First-principles data

## Mg1 Sc2 Te4 [Fd-3m]
r2SCAN+rVV10, averaged at 300 K results
average hole effective mass: 0.57 mₑ